With optB88-vdW//r2SCAN+rVV10, we obtain for the reaction MoCl5 → MoCl4* + Cl* at a full inhibitor layer of 1,2,4-triazole (bound by triazole → C2H3N3*; 2.6 per nm²), less one molecule per cell, on clean Mo(110) surface (A = 1.54 nm² per cell) (remark: not checked against measurements) a reaction energy to the adsorbed products, relative to the separated reactants of -6.70 eV.

Calculations on the reaction GeCl2(g) → GeCl2* (addition to dangling bonds; the Ge atom bridges the two sites) at the two atoms of one dimer (bare Si and bare Si) on clean Si(001)-(2×1) (A = 2.36 nm² per surface cell) with RPBE//r2SCAN+rVV10 (remark: not checked against measurements; other bonds change too) yield an energy change on going from the separated reactants to the product of -1.44 eV.

Calculations on the reaction CH2CH* → CH2* + CH* on Al/Ir-terminated IrAl(110) with r2SCAN+rVV10//rev-vdW-DF2 (remark: not checked against measurements) yield a ΔE_r (each adsorbed species calculated separately) of 0.73 eV.

With optB88-vdW//rev-vdW-DF2, we obtain for HI* + F* → HF* + I* on W(110) (remark: not checked against measurements) a ΔE_r (each adsorbed species calculated separately) of -0.73 eV.

Calculations on the reaction Hf(NH)I3* → Hf(HI)NI2* on Hf/N-terminated HfN(100) with RPBE//rev-vdW-DF2 (remark: this method puts whole depositions too far uphill; the program warned about an electronic state) yield a ΔE_r (each adsorbed species calculated separately) of 3.04 eV.

Calculations on the surface reaction CH₃NH₂_ads → CH₃NH_ads + H_ads on NiSi(010) terminated by both Ni and Si atoms (axis convention b < a < c) with rev-vdW-DF2 (remark: not checked against measurements) yield a ΔE_r (each adsorbed species calculated separately) of -0.27 eV.

With optB88-vdW//rev-vdW-DF2, we obtain for the reaction CH3Cl* → CH3* + Cl* on Ir(111) (remark: not checked against measurements) a ΔE_r (each adsorbed species calculated separately) of -0.93 eV.

With rev-vdW-DF2//r2SCAN+rVV10, we obtain for the reaction [C2H3O2]* + HfCp(OMe)3 → OMe* + [C2H3O2]Hf(C5H5)(OMe)2 (HfCp(OMe)3 = (cyclopentadienyl)trimethoxohafnium) at a full inhibitor layer of acetic acid (bound by AcOH + NH2* → C2H3O2* + NH3; 4.3 per nm²) on non-crystalline Si₃N₄ with 4.3 surface NH₂ and 4.3 surface NH per square nanometer (A = 1.16 nm² per cell) (remark: not checked against measurements; its edge-sharing tetrahedra may be unusually reactive; one patch of a glass that a learned potential made; the by-product is still bonded; the slab has a lower form) an energy of the intermediate complex still containing the by-product with respect to the isolated reactants of 0.39 eV.